DFT results

AM05 gives the Ni-Cu compound Ni2Cu3 (space group R-3m) (+3% strain applied along the [0001] axis) (remark: doubtful) a magnetic moment per atom of 0.00 μB per atom.
MACE-MPA-0 (machine-learned potential) predicts that CdSnSi2O7 (space group C2) (+0.75% biaxial strain in the (001) plane) has a mean atomic volume of 12.5 Å³ per atom.